{"compound": "first transition state in the aqueous cleavage of the Si-N bond of Si(NHSiH3)(OH)2-NHSiH3 (a cluster model of silicon nitride) by HO2⁻ (keeping its O-O bond)", "system": "3 further explicit waters, etchant at 1 mol/L, associative path; at this point: Si-O forms", "method": "ωB97M-V/SMD//B3LYP-D4", "Si–N(leaving group) Wiberg bond index": 0.74, "central Si atomic charge (IAO) [e]": 1.79, "IAO charge on the leaving N [e]": -1.18, "Wiberg bond order (WBO) of the forming silicon–oxygen bond": 0.23}
{"compound": "first intermediate formed when H₂F₃⁻ cleaves the Si-N bond of Si(NHSiH₃)F₂-NHSiH₃ (a silicon nitride model cluster) in water", "system": "3 further explicit waters, etchant at 1 mol/L, associative path; at this point: adduct", "method": "ωB97M-V/SMD//B3LYP-D4", "Si–N(leaving group) Wiberg bond index": 0.72, "central Si atomic charge (IAO) [e]": 1.90, "IAO charge on the leaving N [e]": -1.18}
{"compound": "intermediate 1 for H₃O⁺-assisted hydrolytic cleavage of the Si-N bond of SiF₃-NHSi(NH₂)₃ (Si₃N₄ model cluster) in aqueous solution", "system": "3 further explicit waters, etchant at 1 mol/L, associative path; at this point: adduct", "method": "ωB97M-V/SMD//B3LYP-D4", "Si–N(leaving group) Wiberg bond index": 0.74, "central Si atomic charge (IAO) [e]": 1.99, "IAO charge on the leaving N [e]": -1.20, "Wiberg bond index (WBI) for the new Si-O bond": 0.57}
{"compound": "first transition state in the aqueous cleavage of the Si-N bond of SiF2-NH in the ring SiF2NH(SiH2NH)3 (a cluster model of silicon nitride) by water (helped by H3PO4)", "system": "3 further explicit waters, etchant at 1 mol/L, associative path; at this point: Si-O forms", "method": "ωB97M-V/SMD//B3LYP-D4", "Si–N(leaving group) Wiberg bond index": 0.78, "central Si atomic charge (IAO) [e]": 1.89, "IAO charge on the leaving N [e]": -1.18, "Wiberg bond order (WBO) of the forming silicon–oxygen bond": 0.19}
{"compound": "intermediate 2 for H₃O⁺-promoted hydrolysis of the Si–N bond of SiF₃–NHSi(CH₃)₃, a cluster model of SiCN, in water", "system": "3 further explicit waters, etchant at 1 mol/L, associative path; at this point: adduct", "method": "ωB97M-V/SMD//B3LYP-D4", "Si–N(leaving group) Wiberg bond index": 0.58, "central Si atomic charge (IAO) [e]": 2.02, "IAO charge on the leaving N [e]": -0.95, "Wiberg bond index (WBI) for the new Si-O bond": 0.60}
{"compound": "first TS in the aqueous-phase, NH₃-promoted hydrolysis of the Si-N bond of SiCN modeled as the cluster Si(CH₃)₃-NHSiH₃", "system": "3 further explicit waters, etchant at 1 mol/L, associative path; at this point: Si-O forms", "method": "ωB97M-V/SMD//B3LYP-D4", "Si–N(leaving group) Wiberg bond index": 0.60, "central Si atomic charge (IAO) [e]": 1.45, "IAO charge on the leaving N [e]": -1.15, "Wiberg bond order (WBO) of the forming silicon–oxygen bond": 0.22}
{"compound": "fourth transition state in the aqueous cleavage of the Si-N bond of SiF2-NH in the ring SiF2NH(SiH2NH) (a cluster model of silicon nitride) by H3PO4", "system": "3 further explicit waters, etchant at 1 mol/L, associative path; at this point: Si-O forms", "method": "ωB97M-V/SMD//B3LYP-D4", "Si–N(leaving group) Wiberg bond index": 0.41, "central Si atomic charge (IAO) [e]": 1.93, "IAO charge on the leaving N [e]": -0.96, "Wiberg bond order (WBO) of the forming silicon–oxygen bond": 0.07}
{"compound": "second transition state for H₃PO₄-assisted hydrolysis of the Si–N bond in the SiCN cluster model Si(OH)₃-NHSi(CH₃)₃ in aqueous solution", "system": "3 further explicit waters, etchant at 1 mol/L, associative path; at this point: H transfer", "method": "ωB97M-V/SMD//B3LYP-D4", "Si–N(leaving group) Wiberg bond index": 0.45, "central Si atomic charge (IAO) [e]": 1.85, "IAO charge on the leaving N [e]": -0.91}
{"compound": "third saddle point on the path by which the OH⁻ anion cleaves the Si–N bond of the silicon nitride model compound Si(NH₂)₃-NH₂ in water", "system": "1 further explicit water, etchant at 1 mol/L, associative path; at this point: Si-N breaks", "method": "ωB97M-V/SMD//B3LYP-D4", "Si–N(leaving group) Wiberg bond index": 0.13, "central Si atomic charge (IAO) [e]": 1.77, "IAO charge on the leaving N [e]": -0.86}
{"compound": "first transition structure for hydrolytic scission of the Si-N bond of SiF₃-N(CH₃)SiH₃, a molecular model of SiCN, in water", "system": "3 further explicit waters, in pure water, associative path; at this point: Si-O forms", "method": "ωB97M-V/SMD//B3LYP-D4", "Si–N(leaving group) Wiberg bond index": 0.81, "central Si atomic charge (IAO) [e]": 2.01, "IAO charge on the leaving N [e]": -1.04, "Wiberg bond order (WBO) of the forming silicon–oxygen bond": 0.20}
{"compound": "first TS of aqueous acid hydrolysis involving H₃O⁺ that cleaves the Si-N bond of the silicon nitride model cluster SiF₃-N(SiH₃)₂", "system": "4 further explicit waters, etchant at 1 mol/L, associative path; at this point: Si-O forms", "method": "ωB97M-V/SMD//B3LYP-D4", "Si–N(leaving group) Wiberg bond index": 0.80, "central Si atomic charge (IAO) [e]": 2.01, "IAO charge on the leaving N [e]": -1.35, "Wiberg bond order (WBO) of the forming silicon–oxygen bond": 0.22}
{"compound": "the first transition state in the aqueous cleavage of the Si-N bond of SiF3-N(SiH3)2 (a cluster model of silicon nitride) by H3PO4", "system": "6 further explicit waters, etchant at 1 mol/L, associative path; at this point: Si-O forms and H transfer", "method": "ωB97M-V/SMD//B3LYP-D4", "Si–N(leaving group) Wiberg bond index": 0.81, "central Si atomic charge (IAO) [e]": 2.02, "IAO charge on the leaving N [e]": -1.34, "Wiberg bond order (WBO) of the forming silicon–oxygen bond": 0.15}